Relaxed structures from a DFT study of Gd on Al's site in GaAlSb2 (P-4m2)

They can include metastable forms and reference structures, such as a clean host or a free molecule. Learned potentials proposed many of the starting structures, and made any amorphous part.

A periodic cell (Al11Ga12GdSb24), relaxed in r2SCAN+rVV10 with forces of up to 0.32 eV/Å left:
48
Lattice="-4.3383 -8.6766 -6.1288 4.3383 -8.6766 6.1288 -8.6766 4.3383 6.1288" pbc="T T T"
Al -6.422 -6.512 -3.179
Al -2.146 -10.897 -3.022
Sb -2.346 -8.692 -1.588
Sb -6.573 -8.646 -1.565
Sb -6.543 -4.368 -1.588
Sb -2.289 -4.285 -1.613
Sb -2.176 -13.049 -1.495
Ga -8.691 -4.342 -0.061
Ga -4.443 -8.719 0.018
Ga -4.397 -4.352 -0.043
Ga -0.12 -4.122 0.037
Ga -0.003 -17.204 0.083
Ga -0.014 -13.174 0.083
Ga -0.146 -8.883 0.053
Sb -8.74 -2.173 1.416
Sb -4.229 -2.159 1.418
Sb -4.391 -10.879 1.521
Sb -8.721 -6.503 1.482
Sb -4.385 -6.516 1.492
Sb -0.02 -6.481 1.494
Sb -0.008 -10.956 1.581
Sb 0.022 -2.065 1.582
Sb 0.28 -15.19 1.747
Al -6.416 -2.175 2.814
Al -6.561 -6.541 3.028
Al -2.214 -6.499 3.02
Al -6.542 -10.864 3.072
Al -2.218 -10.853 3.057
Al 2.178 -10.758 3.087
Al -2.165 -2.166 3.091
Gd -9.022 -2.179 4.419
Sb -2.179 -8.664 4.549
Sb -6.566 -4.339 4.546
Sb -6.556 -0.019 4.539
Sb -6.563 -13.036 4.595
Sb -6.556 -8.686 4.596
Sb 2.188 -8.604 4.611
Sb -2.208 -4.354 4.582
Ga -4.344 -8.673 6.071
Ga -0.013 -8.631 6.073
Ga -0.038 -4.362 6.119
Ga -4.389 -4.335 6.106
Ga -4.384 -0.008 6.105
Sb -4.375 -6.512 7.61
Sb -0.003 -6.514 7.646
Sb -4.36 -2.172 7.622
Al -2.201 -6.495 9.149
Al -6.514 -2.143 9.166

A periodic cell (Al11Ga12GdSb24, charge +2), relaxed in r2SCAN+rVV10 with forces of up to 0.12 eV/Å left:
48
Lattice="-4.3383 -8.6766 -6.1288 4.3383 -8.6766 6.1288 -8.6766 4.3383 6.1288" pbc="T T T"
Sb -4.135 -6.509 -4.349
Al -6.47 -6.487 -3.1
Gd -1.837 -6.488 -2.198
Sb -6.544 -8.679 -1.58
Sb -2.135 -13.167 -1.452
Sb -6.561 -4.333 -1.527
Sb -2.268 -9.252 -1.385
Sb -2.245 -3.727 -1.343
Ga -4.455 -8.745 0.016
Ga -8.713 -4.321 0.001
Ga -4.442 -4.284 0.028
Ga -12.946 -4.247 0.09
Sb -8.634 -6.544 1.448
Sb -0.059 -6.516 1.402
Sb -4.317 -6.522 1.48
Sb -8.738 -2.153 1.503
Sb 0.026 -2.143 1.547
Sb -4.375 -10.912 1.559
Sb -0.015 -10.876 1.55
Sb -4.355 -2.109 1.557
Al -10.78 -6.773 2.94
Al -6.508 -6.534 3.024
Al -2.162 -6.519 3.028
Al -6.562 -2.164 3.012
Al -2.154 -2.177 3.043
Al -6.554 -10.855 3.065
Al -2.192 -10.834 3.074
Sb -6.533 -4.351 4.541
Sb -6.529 -13.014 4.61
Sb -6.514 -8.685 4.591
Sb -2.171 -8.66 4.591
Sb -2.163 -4.347 4.551
Sb -6.541 0.014 4.554
Sb 2.204 -8.55 4.677
Ga -4.344 -4.332 6.047
Ga -4.345 -8.685 6.096
Ga -0.016 -8.656 6.113
Ga -8.696 -4.438 6.074
Ga -0.024 -4.36 6.104
Ga -4.361 -0.021 6.061
Ga -8.673 0.091 6.099
Ga -8.606 -8.771 6.21
Sb -4.297 -6.48 7.574
Sb -4.337 -2.181 7.587
Sb 0.008 -6.503 7.665
Al -6.462 -6.257 9.045
Al -6.52 -2.179 9.069
Al -2.177 -6.481 9.173

A periodic cell (Al11Ga12GdSb24, charge -2, atomic moments summing to 0.9 μB), relaxed in r2SCAN+rVV10 with forces of up to 0.26 eV/Å left:
48
Lattice="-4.3383 -8.6766 -6.1288 4.3383 -8.6766 6.1288 -8.6766 4.3383 6.1288" pbc="T T T"
Sb -4.057 -6.519 -4.365
Al -6.433 -6.516 -3.161
Al -2.155 -10.847 -3.02
Sb -2.398 -8.563 -1.748
Sb -2.297 -4.381 -1.71
Sb -6.561 -8.659 -1.551
Sb -6.548 -4.367 -1.574
Sb -2.148 -13.016 -1.502
Ga -4.347 -4.355 -0.072
Ga -0.196 -8.848 0.017
Ga -4.371 -8.729 -0.029
Ga -8.691 -4.332 -0.036
Ga -0.128 -4.144 -0.001
Ga -0.003 -17.214 0.098
Ga -0.001 -13.165 0.096
Sb -4.27 -2.168 1.416
Sb -4.386 -10.873 1.511
Sb -8.717 -6.518 1.487
Sb -4.381 -6.529 1.472
Sb -8.848 -2.227 1.513
Sb 0 -10.924 1.552
Sb -0.089 -6.449 1.595
Sb 0.019 -2.094 1.55
Al -6.451 -2.191 2.839
Al -2.204 -10.861 3.05
Al -6.541 -6.552 3.019
Al 2.129 -6.462 3.047
Al -6.549 -10.855 3.067
Al 2.176 -10.784 3.114
Al -2.257 -6.507 3.068
Al -2.175 -2.164 3.066
Sb -6.503 -4.37 4.503
Sb -6.498 0.011 4.475
Sb -6.56 -13.024 4.595
Sb -6.541 -8.69 4.604
Sb -2.208 -8.682 4.575
Sb 2.196 -8.6 4.61
Sb -2.211 -4.34 4.598
Gd -8.861 -2.188 4.569
Ga -4.347 -8.746 6.145
Ga -0.012 -8.637 6.074
Ga -0.012 -4.351 6.099
Ga -4.391 -4.336 6.114
Ga -4.388 0.004 6.086
Sb -4.383 -6.516 7.615
Sb -0.001 -6.499 7.632
Sb -4.383 -2.157 7.623
Al -2.202 -6.473 9.141

A periodic cell (Al11Ga12GdSb24, charge -4), relaxed in r2SCAN+rVV10 with forces of up to 0.18 eV/Å left:
48
Lattice="-4.3383 -8.6766 -6.1288 4.3383 -8.6766 6.1288 -8.6766 4.3383 6.1288" pbc="T T T"
Ga -4.336 -8.533 -5.993
Sb -4.036 -6.505 -4.323
Al -6.434 -6.522 -3.141
Al -2.172 -10.799 -3.021
Sb -2.442 -8.465 -1.858
Sb -2.303 -4.463 -1.797
Sb -6.55 -4.366 -1.565
Sb -2.124 -12.98 -1.508
Sb -6.533 -8.675 -1.534
Ga -4.302 -4.377 -0.091
Ga -4.315 -13.006 -0.025
Ga -0.206 -8.817 0.034
Ga -4.3 -8.726 -0.035
Ga -8.685 -4.341 -0.008
Ga -0.097 -4.178 -0.039
Ga 0.012 -13.171 0.111
Sb -4.279 -2.179 1.395
Sb -4.399 -10.861 1.521
Sb 0.006 -10.928 1.549
Sb -8.729 -6.548 1.488
Sb -4.406 -6.532 1.479
Sb 0.011 -2.119 1.515
Sb -8.933 -2.282 1.586
Sb -0.182 -6.405 1.653
Al -6.461 -2.215 2.816
Al -2.198 -10.867 3.046
Al -6.551 -6.563 3.029
Al -6.572 -10.849 3.073
Al 2.184 -10.809 3.137
Al -2.314 -6.505 3.113
Al 2.063 -6.436 3.051
Al -2.175 -2.171 3.055
Sb -6.439 -4.366 4.448
Sb -6.439 0.001 4.365
Sb -6.563 -13.018 4.603
Sb -6.525 -8.696 4.619
Sb -2.227 -8.685 4.58
Sb 2.219 -8.593 4.6
Sb -2.203 -4.331 4.624
Gd -8.79 -2.211 4.632
Ga -4.396 0.008 6.048
Ga -0.003 -8.636 6.061
Ga -4.39 -4.314 6.122
Ga -4.33 -8.803 6.211
Sb -4.392 -6.501 7.605
Sb 0.007 -6.49 7.623
Sb -4.423 -2.129 7.63
Al -2.208 -6.451 9.127

A periodic cell (Al11Ga12GdSb24, charge -4, atomic moments summing to 0.8 μB), relaxed in r2SCAN+rVV10 with forces of up to 0.14 eV/Å left:
48
Lattice="-4.3383 -8.6766 -6.1288 4.3383 -8.6766 6.1288 -8.6766 4.3383 6.1288" pbc="T T T"
Ga -4.294 -8.654 -6.055
Gd -3.053 -6.697 -3.607
Al -2.252 -10.816 -3.055
Al -6.313 -6.561 -2.998
Sb -2.22 -4.434 -1.665
Sb -2.037 -12.932 -1.513
Sb -2.162 -8.665 -1.5
Sb -6.441 -4.353 -1.512
Sb -6.506 -8.719 -1.44
Ga -4.228 -13.075 -0.008
Ga -8.594 -4.252 0.028
Ga -4.242 -4.295 0.005
Ga -0.126 -4.332 -0.033
Ga -4.283 -8.766 0.07
Ga -8.699 -8.666 0.064
Sb -0.956 -14.951 0.659
Sb -0.031 -10.857 1.425
Sb -8.712 -6.456 1.541
Sb -4.32 -6.501 1.503
Sb 0.016 -6.491 1.505
Sb -0.069 -2.171 1.512
Sb -4.349 -10.938 1.589
Sb -8.786 -2.124 1.583
Sb -4.353 -2.143 1.569
Al -6.488 -6.459 3.034
Al -6.562 -2.111 3.048
Al -2.118 -10.888 3.063
Al 2.064 -10.869 3.05
Al -6.517 -10.838 3.11
Al -2.149 -6.509 3.059
Al 2.113 -6.448 3.148
Al -2.191 -2.18 3.125
Sb -6.401 -8.616 4.546
Sb -6.481 -13.011 4.631
Sb -2.021 -8.688 4.571
Sb 2.23 -8.722 4.561
Sb -2.133 -4.365 4.643
Sb -6.492 -4.295 4.583
Sb -6.545 0.03 4.642
Ga -4.2 -8.71 6.071
Ga -8.667 -4.325 6.128
Ga 0.119 -8.65 6.168
Ga -4.326 -4.329 6.158
Ga -7.506 -8.804 6.969
Sb -4.391 -6.524 7.65
Sb -4.382 -2.162 7.713
Sb 0.028 -6.528 7.769
Al -2.214 -6.488 9.198

A periodic cell (Al11Ga12GdSb24, charge -3, atomic moments summing to 0.5 μB), relaxed in r2SCAN+rVV10 with forces of up to 0.22 eV/Å left:
48
Lattice="-4.3383 -8.6766 -6.1288 4.3383 -8.6766 6.1288 -8.6766 4.3383 6.1288" pbc="T T T"
Sb -4.044 -6.498 -4.324
Al -6.437 -6.523 -3.146
Al -2.171 -10.831 -3.043
Sb -2.48 -8.493 -1.905
Sb -2.313 -4.441 -1.806
Sb -6.547 -4.37 -1.565
Sb -2.132 -12.978 -1.487
Sb -6.548 -8.668 -1.539
Ga -4.309 -4.37 -0.094
Ga -0.262 -8.807 0.027
Ga -4.311 -8.731 -0.046
Ga -8.689 -4.332 -0.023
Ga -0.169 -4.188 0
Ga 0.011 -17.2 0.125
Ga 0.014 -13.152 0.112
Sb -4.263 -2.17 1.389
Sb -4.396 -10.865 1.52
Sb -0.008 -10.905 1.549
Sb -8.729 -6.542 1.472
Sb -4.386 -6.531 1.468
Sb 0.006 -2.111 1.52
Sb -8.864 -2.243 1.555
Sb -0.113 -6.39 1.666
Al -6.436 -2.21 2.819
Al -2.206 -10.875 3.049
Al -6.544 -6.555 3.003
Al -6.564 -10.854 3.063
Al 2.17 -10.787 3.116
Al -2.284 -6.495 3.086
Al 2.117 -6.431 3.071
Al -2.174 -2.16 3.056
Sb -6.513 -0.013 4.432
Sb -6.492 -4.37 4.47
Sb -6.56 -13.025 4.592
Sb -6.538 -8.685 4.6
Sb -2.225 -8.685 4.562
Sb 2.217 -8.591 4.611
Sb -2.218 -4.327 4.608
Gd -8.842 -2.225 4.602
Ga -0.013 -8.634 6.049
Ga -4.41 -0.007 6.049
Ga -4.407 -4.331 6.111
Ga -0.007 -4.34 6.102
Ga -4.344 -8.773 6.163
Sb -4.393 -6.514 7.61
Sb 0.004 -6.5 7.625
Sb -4.405 -2.15 7.622
Al -2.203 -6.476 9.131

A periodic cell (Al11Ga12GdSb24, charge -3, atomic moments summing to 1.3 μB), relaxed in r2SCAN+rVV10 with forces of up to 0.22 eV/Å left:
48
Lattice="-4.3383 -8.6766 -6.1288 4.3383 -8.6766 6.1288 -8.6766 4.3383 6.1288" pbc="T T T"
Sb -4.055 -6.509 -4.344
Al -6.437 -6.522 -3.158
Al -2.164 -10.848 -3.012
Sb -2.399 -8.557 -1.772
Sb -2.365 -4.438 -1.819
Sb -6.546 -4.37 -1.576
Sb -2.136 -13.01 -1.476
Sb -6.572 -8.656 -1.531
Ga -4.331 -4.359 -0.081
Ga -0.208 -8.854 -0.002
Ga -4.359 -8.733 -0.036
Ga -8.677 -4.341 -0.025
Ga -0.225 -4.114 -0.018
Ga 0.006 -17.193 0.094
Ga 0.016 -13.15 0.118
Sb -4.281 -2.167 1.425
Sb -4.393 -10.873 1.525
Sb -8.716 -6.514 1.51
Sb -4.364 -6.535 1.473
Sb -8.891 -2.231 1.498
Sb -0.005 -10.908 1.554
Sb -0.024 -6.436 1.561
Sb 0.008 -2.071 1.552
Al -6.484 -2.172 2.812
Al -6.527 -6.548 3.018
Al -2.204 -6.504 3.036
Al -6.549 -10.859 3.094
Al -2.201 -10.861 3.055
Al 2.173 -10.798 3.1
Al 2.152 -6.451 3.067
Al -2.176 -2.15 3.077
Sb -6.519 -4.358 4.479
Sb -6.516 -0.01 4.531
Sb -6.55 -13.044 4.599
Sb -6.538 -8.68 4.608
Sb -2.2 -8.672 4.571
Sb 2.215 -8.614 4.594
Sb -2.199 -4.343 4.587
Gd -8.832 -2.18 4.585
Ga -4.342 -8.74 6.147
Ga 0.004 -8.65 6.064
Ga -0.015 -4.356 6.117
Ga -4.401 -4.329 6.095
Ga -4.397 0.007 6.12
Sb -4.377 -6.515 7.617
Sb -0.006 -6.52 7.636
Sb -4.371 -2.16 7.642
Al -2.205 -6.513 9.158

A periodic cell (Al11Ga12GdSb24, charge -1, atomic moments summing to 0.5 μB), relaxed in r2SCAN+rVV10:
48
Lattice="-4.3383 -8.6766 -6.1288 4.3383 -8.6766 6.1288 -8.6766 4.3383 6.1288" pbc="T T T"
Al -6.421 -6.523 -3.191
Al -2.158 -10.843 -3.032
Sb -2.323 -4.342 -1.706
Sb -6.544 -8.65 -1.555
Sb -2.314 -8.61 -1.642
Sb -6.551 -4.389 -1.588
Sb -2.162 -13.01 -1.522
Ga -4.367 -4.357 -0.074
Ga -8.694 -4.329 -0.053
Ga -4.374 -8.726 -0.007
Ga -0.14 -4.162 0.017
Ga -0.02 -17.209 0.091
Ga -0.019 -13.177 0.077
Ga -0.185 -8.849 0.077
Sb -4.226 -2.176 1.413
Sb -4.389 -10.879 1.518
Sb -8.718 -6.501 1.484
Sb -4.383 -6.52 1.477
Sb -8.808 -2.224 1.504
Sb 0.022 -2.087 1.547
Sb -0.006 -10.952 1.558
Sb -0.057 -6.525 1.586
Sb 0.287 -15.19 1.743
Al -6.419 -2.143 2.795
Al -6.55 -6.528 3.031
Al -6.545 -10.851 3.075
Al -2.209 -10.868 3.057
Al 2.164 -10.773 3.097
Al -2.245 -6.525 3.055
Al 2.151 -6.478 3.057
Al -2.153 -2.164 3.079
Sb -6.574 -4.319 4.54
Gd -8.927 -2.12 4.507
Sb -6.494 0.006 4.478
Sb -6.572 -13.026 4.604
Sb -6.545 -8.674 4.611
Sb -2.207 -8.686 4.576
Sb 2.188 -8.613 4.61
Sb -2.217 -4.352 4.585
Ga -4.347 -8.74 6.136
Ga -0.015 -8.641 6.076
Ga -0.02 -4.357 6.099
Ga -4.406 -4.337 6.105
Ga -4.374 -0.003 6.096
Sb -4.393 -6.519 7.61
Sb -0.009 -6.506 7.635
Sb -4.372 -2.167 7.627
Al -2.207 -6.47 9.133

A periodic cell (Al23Ga24GdSb48, charge -1, atomic moments summing to 0.4 μB), relaxed in r2SCAN+rVV10:
96
Lattice="8.6766 0 -12.2576 4.3383 13.0149 -6.1288 8.6766 4.3383 12.2576" pbc="T T T"
Al 10.916 10.846 -15.325
Sb 15.071 13.044 -13.875
Sb 10.864 8.674 -13.792
Sb 10.866 13.035 -13.809
Ga 8.693 8.665 -12.258
Ga 13.032 8.667 -12.265
Ga 8.71 13.015 -12.273
Ga 13.013 12.986 -12.25
Ga 8.7 0.148 -12.149
Ga 8.716 4.197 -12.139
Sb 8.704 6.496 -10.757
Sb 13.02 6.5 -10.746
Sb 13.022 10.829 -10.727
Sb 8.69 10.852 -10.741
Sb 17.366 15.173 -10.673
Sb 9.025 2.175 -10.471
Al 6.658 2.165 -9.286
Al 6.551 6.502 -9.203
Al 10.847 6.54 -9.195
Al 10.856 10.845 -9.198
Al 15.194 10.817 -9.196
Al 6.539 10.864 -9.174
Sb 10.701 4.321 -7.799
Sb 6.515 4.32 -7.684
Sb 6.524 8.675 -7.66
Sb 15.204 8.659 -7.654
Sb 10.878 13.016 -7.676
Sb 15.226 12.998 -7.681
Sb 10.857 8.697 -7.648
Sb 6.507 13.028 -7.627
Ga 8.717 13.041 -6.153
Ga 13.058 12.976 -6.172
Ga 4.371 4.33 -6.136
Ga 8.674 4.378 -6.143
Ga 12.891 4.514 -6.087
Ga 4.362 8.685 -6.12
Ga 8.688 8.695 -6.131
Ga 13.031 8.708 -6.143
Ga 17.38 13.015 -6.137
Sb 13.201 15.184 -4.7
Sb 4.367 2.169 -4.607
Sb 8.696 2.183 -4.638
Sb 4.354 6.507 -4.607
Sb 8.693 6.533 -4.61
Sb 17.379 10.85 -4.607
Sb 4.38 10.876 -4.628
Sb 8.688 10.876 -4.615
Sb 13.052 10.857 -4.59
Sb 17.424 15.193 -4.616
Sb 13.064 6.597 -4.545
Al 2.21 2.163 -3.054
Al 6.544 2.169 -3.083
Al 10.836 2.165 -3.068
Al 2.194 6.484 -3.054
Al 6.527 6.512 -3.076
Al 10.857 6.526 -3.072
Al 6.519 10.837 -3.062
Al 10.861 10.85 -3.094
Al 15.277 15.183 -3.059
Al 15.246 6.507 -3.028
Al 15.221 10.825 -3.048
Sb 6.538 4.345 -1.552
Sb 10.853 13.043 -1.565
Sb 2.172 4.327 -1.502
Sb 15.242 4.343 -1.501
Sb 10.891 4.352 -1.548
Sb 6.521 8.669 -1.531
Sb 10.883 8.697 -1.536
Sb 15.254 8.672 -1.487
Sb 15.198 13.016 -1.53
Ga 4.383 4.328 -0.028
Ga 8.716 4.359 -0.048
Ga 13.051 4.352 -0.014
Ga 8.705 8.63 -0.035
Ga 13.055 8.665 -0.015
Ga 13.024 13.031 -0.01
Ga 8.565 12.834 0.073
Sb 4.328 2.183 1.495
Sb 8.714 6.496 1.523
Sb 13.073 6.512 1.53
Sb 13.049 10.852 1.504
Sb 13.044 15.192 1.528
Sb 8.725 10.739 1.584
Al 6.684 2.181 2.83
Al 6.524 6.505 3.026
Al 10.891 6.504 3.053
Al 10.914 10.835 3.085
Al 10.883 15.196 3.078
Gd 4.094 2.19 4.477
Sb 6.539 4.331 4.555
Sb 10.865 4.342 4.602
Sb 10.869 8.665 4.615
Sb 10.874 13.018 4.602
Ga 8.69 4.333 6.122
Ga 8.694 8.675 6.126
Sb 8.711 6.508 7.651

A periodic cell (Al23Ga24GdSb48), relaxed in r2SCAN+rVV10 with forces of up to 0.12 eV/Å left:
96
Lattice="8.6766 0 -12.2576 4.3383 13.0149 -6.1288 8.6766 4.3383 12.2576" pbc="T T T"
Al 10.905 10.853 -15.302
Sb 10.853 8.677 -13.772
Sb 10.849 13.047 -13.798
Sb 15.074 12.983 -13.812
Ga 13.024 8.665 -12.252
Ga 8.69 8.671 -12.231
Ga 12.976 12.988 -12.225
Ga 8.698 0.147 -12.144
Ga 8.707 4.213 -12.127
Sb 17.366 15.199 -10.752
Sb 8.702 6.494 -10.733
Sb 13.019 6.496 -10.733
Sb 13.021 10.822 -10.72
Sb 8.689 10.854 -10.726
Sb 9.02 2.172 -10.487
Al 6.658 2.177 -9.279
Al 6.543 6.518 -9.183
Al 10.856 6.561 -9.178
Al 15.182 10.828 -9.175
Al 6.532 10.871 -9.166
Al 10.861 10.855 -9.191
Sb 6.513 4.324 -7.674
Sb 10.747 4.381 -7.699
Sb 10.883 13.019 -7.667
Sb 15.228 13.016 -7.669
Sb 6.523 8.688 -7.646
Sb 10.857 8.714 -7.636
Sb 15.202 8.66 -7.637
Sb 6.504 13.031 -7.618
Ga 8.717 13.02 -6.155
Ga 13.054 13.001 -6.16
Ga 4.361 0.009 -6.121
Ga 4.375 4.341 -6.117
Ga 8.651 4.381 -6.113
Ga 12.926 4.563 -6.071
Ga 4.362 8.706 -6.11
Ga 8.689 8.698 -6.12
Ga 13.028 8.729 -6.129
Ga 17.38 13.022 -6.118
Sb 13.193 15.193 -4.677
Sb 4.364 2.174 -4.594
Sb 8.688 2.181 -4.627
Sb 4.353 6.519 -4.602
Sb 8.686 6.538 -4.594
Sb 4.371 10.884 -4.612
Sb 8.685 10.868 -4.605
Sb 13.055 10.874 -4.583
Sb 17.382 10.852 -4.595
Sb 17.423 15.196 -4.602
Sb 13.069 6.63 -4.513
Al 6.538 2.175 -3.067
Al 10.845 2.178 -3.08
Al 6.525 6.517 -3.066
Al 10.848 6.535 -3.052
Al 6.521 10.815 -3.053
Al 10.854 10.856 -3.079
Al 2.204 2.172 -3.042
Al 2.195 6.495 -3.041
Al 15.255 6.524 -3.002
Al 15.226 10.84 -3.036
Al 15.28 15.192 -3.04
Sb 2.161 4.335 -1.492
Sb 6.541 4.35 -1.544
Sb 15.235 4.344 -1.49
Sb 10.894 4.351 -1.54
Sb 6.52 8.66 -1.509
Sb 10.871 8.701 -1.511
Sb 15.252 8.689 -1.471
Sb 10.843 13.041 -1.533
Sb 15.202 13.022 -1.511
Ga 4.376 4.344 -0.03
Ga 8.715 4.367 -0.039
Ga 13.052 4.359 0.007
Ga 8.694 8.636 -0.005
Ga 13.051 8.669 0.001
Ga 13.028 13.032 0.012
Ga 8.583 12.812 0.07
Sb 4.332 2.176 1.456
Sb 8.711 6.489 1.541
Sb 13.073 6.515 1.545
Sb 13.047 10.848 1.519
Sb 13.037 15.191 1.54
Sb 8.724 10.736 1.615
Al 6.655 2.173 2.849
Al 6.513 6.506 3.049
Al 10.894 6.512 3.071
Al 10.919 10.843 3.109
Al 10.869 15.207 3.074
Gd 3.985 2.17 4.386
Sb 6.505 4.321 4.59
Sb 10.858 4.347 4.619
Sb 10.876 8.669 4.631
Sb 10.869 13.031 4.613
Ga 8.684 4.334 6.142
Ga 8.698 8.681 6.142
Sb 8.706 6.51 7.662

A periodic cell (Al11Ga12GdSb24), relaxed in r2SCAN+rVV10 with forces of up to 0.13 eV/Å left:
48
Lattice="-4.3383 -8.6766 -6.1288 4.3383 -8.6766 6.1288 -8.6766 4.3383 6.1288" pbc="T T T"
Al -6.553 -6.568 -3.114
Gd -2.225 -6.461 -3.019
Sb -2.215 -13.029 -1.58
Sb -6.477 -4.406 -1.575
Sb -6.503 -8.701 -1.524
Sb -2.154 -8.865 -1.347
Sb -2.146 -4.111 -1.287
Ga -0.059 -13.015 -0.076
Ga -8.641 -4.428 -0.069
Ga -4.375 -8.749 0.061
Ga 0.046 -8.74 0.075
Ga -4.392 -4.322 0.075
Ga 0.072 -4.288 0.103
Sb -0.2 -15.235 1.326
Sb -8.534 -2.226 1.377
Sb -0.007 -10.924 1.543
Sb -8.664 -6.549 1.513
Sb -4.336 -6.54 1.527
Sb 0.015 -6.52 1.518
Sb -4.38 -10.916 1.561
Sb -4.353 -2.167 1.59
Sb 0.022 -2.122 1.586
Al -2.152 -6.518 3.047
Al -6.546 -10.903 3.084
Al -2.185 -10.883 3.065
Al 2.157 -10.872 3.056
Al -10.818 -6.507 3.076
Al -6.505 -6.547 3.065
Al -6.523 -2.187 3.095
Al -2.161 -2.199 3.091
Sb 2.114 -8.698 4.542
Sb -6.526 -13.076 4.599
Sb -6.523 -8.718 4.591
Sb -2.149 -8.69 4.558
Sb -6.521 -4.38 4.603
Sb -2.18 -4.373 4.608
Sb -6.523 -0.012 4.613
Ga 4.274 -8.76 6.04
Ga -4.313 -8.699 6.066
Ga -0.012 -8.724 6.13
Ga -4.354 -4.384 6.128
Ga -0.009 -4.373 6.125
Ga -4.34 -0.036 6.12
Sb -4.362 -6.565 7.632
Sb -0.053 -6.549 7.633
Sb -4.351 -2.208 7.638
Al -2.205 -6.545 9.176
Al -6.512 -2.182 9.184

A periodic cell (Al23Ga24GdSb48), relaxed in r2SCAN+rVV10:
96
Lattice="8.6766 0 -12.2576 4.3383 13.0149 -6.1288 8.6766 4.3383 12.2576" pbc="T T T"
Al 10.866 10.843 -15.324
Sb 10.856 8.674 -13.786
Sb 10.86 13.017 -13.786
Sb 15.193 12.815 -13.624
Ga 8.69 8.674 -12.264
Ga 13.013 8.676 -12.249
Ga 12.986 12.977 -12.202
Sb 8.444 2.171 -10.928
Sb 8.694 6.52 -10.723
Sb 13.011 6.511 -10.727
Sb 13.007 10.819 -10.695
Sb 8.684 10.852 -10.745
Sb 17.347 15.191 -10.744
Gd 10.813 2.199 -9.187
Al 6.521 6.511 -9.193
Al 10.854 6.58 -9.172
Al 6.517 10.842 -9.205
Al 15.19 10.848 -9.173
Al 10.842 10.857 -9.193
Sb 6.521 4.34 -7.659
Sb 6.516 8.683 -7.652
Sb 6.517 13.011 -7.663
Sb 10.874 13.026 -7.69
Sb 10.847 8.73 -7.633
Sb 15.187 8.679 -7.638
Sb 15.194 13.027 -7.644
Sb 10.866 4.577 -7.462
Ga 8.719 12.983 -6.179
Ga 4.35 0.004 -6.14
Ga 4.357 4.334 -6.131
Ga 8.642 4.391 -6.068
Ga 4.35 8.681 -6.127
Ga 8.68 8.683 -6.126
Ga 13.019 8.697 -6.12
Ga 13.016 13.046 -6.137
Ga 17.367 13.021 -6.13
Ga 13.072 4.406 -6.047
Sb 4.355 2.173 -4.609
Sb 8.69 2.18 -4.607
Sb 4.346 6.512 -4.609
Sb 8.666 6.554 -4.564
Sb 4.353 10.853 -4.607
Sb 8.682 10.856 -4.602
Sb 13.003 10.884 -4.621
Sb 17.356 10.86 -4.605
Sb 13.07 15.202 -4.592
Sb 17.38 15.192 -4.604
Sb 13.046 6.57 -4.541
Al 2.185 2.165 -3.073
Al 6.52 2.182 -3.076
Al 10.854 2.176 -3.06
Al 2.176 6.503 -3.073
Al 6.502 6.525 -3.055
Al 6.514 10.792 -3.056
Al 10.85 10.853 -3.063
Al 15.169 10.881 -3.097
Al 10.908 15.189 -3.062
Al 15.226 15.193 -3.056
Al 10.848 6.521 -3.042
Al 15.216 6.539 -3.031
Sb 15.154 4.315 -1.572
Sb 6.54 4.358 -1.552
Sb 2.175 4.338 -1.53
Sb 10.846 4.345 -1.514
Sb 6.5 8.654 -1.5
Sb 10.841 8.696 -1.507
Sb 15.16 8.738 -1.544
Sb 10.851 13.019 -1.517
Sb 15.194 13.024 -1.522
Ga 17.324 8.735 -0.054
Ga 8.678 4.346 0.011
Ga 13.018 4.34 0
Ga 4.379 4.375 -0.049
Ga 8.672 8.692 0.016
Ga 13.013 8.686 0.011
Ga 13.024 13.015 -0.003
Ga 8.719 12.975 0.056
Sb 4.542 2.174 1.379
Sb 8.653 6.522 1.528
Sb 12.959 6.514 1.525
Sb 13.026 10.857 1.533
Sb 13.018 15.184 1.522
Sb 8.71 10.833 1.588
Al 15.124 6.506 3.048
Al 10.834 15.159 3.036
Al 6.497 6.512 3.072
Al 10.81 6.508 3.068
Al 10.882 10.829 3.103
Sb 6.51 4.348 4.616
Sb 10.848 4.348 4.613
Sb 10.855 8.663 4.628
Sb 10.858 13.019 4.611
Ga 8.682 4.338 6.133
Ga 8.68 8.68 6.14
Ga 12.979 17.303 6.054
Sb 8.685 6.513 7.66

A periodic cell (Al11Ga12GdSb24), relaxed in r2SCAN+rVV10 with forces of up to 0.21 eV/Å left:
48
Lattice="-4.3383 -8.6766 -6.1288 4.3383 -8.6766 6.1288 -8.6766 4.3383 6.1288" pbc="T T T"
Al -6.61 -6.524 -3.036
Al -2.231 -10.979 -2.947
Sb -2.12 -4.807 -1.773
Sb -2.223 -13.172 -1.52
Sb -6.552 -8.666 -1.466
Sb -6.433 -4.348 -1.549
Sb -2.248 -8.943 -1.235
Ga -0.056 -12.921 -0.05
Ga -4.176 -4.418 -0.111
Ga -0.081 -4.332 -0.107
Ga -8.531 -4.156 -0.003
Ga 0.006 -8.678 0.087
Ga -8.722 -8.553 0.073
Ga -4.458 -8.735 0.156
Sb -0.209 -15.057 1.474
Sb -4.363 -6.497 1.547
Sb -0.003 -6.452 1.506
Sb -4.237 -2.239 1.468
Sb -0.016 -2.14 1.53
Sb -8.427 -1.916 1.469
Sb -4.411 -10.92 1.617
Sb 0.019 -10.856 1.577
Sb -8.716 -6.344 1.603
Gd -10.766 -3.414 2.219
Al -2.159 -6.469 3.039
Al 2.171 -11.128 3.12
Al -2.184 -10.844 3.066
Al 2.139 -6.647 3.059
Al -6.514 -6.436 3.109
Al -2.158 -2.156 3.112
Al -6.356 -2.137 3.069
Al -6.553 -10.828 3.168
Sb -2.127 -8.634 4.541
Sb 2.112 -8.852 4.553
Sb -6.506 -8.613 4.632
Sb -6.529 -4.277 4.642
Sb -2.192 -4.335 4.628
Sb -6.492 0.033 4.621
Sb -6.527 -12.965 4.738
Ga -0.013 -8.707 6.148
Ga -4.264 -8.473 6.056
Ga 4.183 -8.61 6.151
Ga -0.038 -4.372 6.167
Ga -4.358 -4.237 6.167
Sb -0.076 -6.537 7.679
Sb -4.36 -6.404 7.697
Sb -4.348 -2.081 7.702
Al -2.204 -6.455 9.262
